Formula  Symmetry  Theory  Result  observed
manganese dioxide (MnO<sub>2</sub>)  Pbcn, No. 60  DFT (r2SCAN)  volumetric mass density 5.33 g/cm³; E<sub>coh</sub> per atom 4.96 eV/atom  MnO2 (phase not stated): density = 5026 kg/m³, or 5.026 g/cm³ (298 K), cohesive energy = 1299.1 kJ/mol (enthalpy of atomisation at 298 K)
TiSi<sub>2</sub>O<sub>6</sub>  P-1, No. 2  r2SCAN+rVV10  E<sub>f</sub> -3.1 eV/atom  -
Rb4Ti4Si3O16  P-43m  DFT (r2SCAN)  volume 17 Å^3/atom  -
Ni6AlP2  P-62m  DFT (r2SCAN)  theoretical bandgap 0.0 eV  -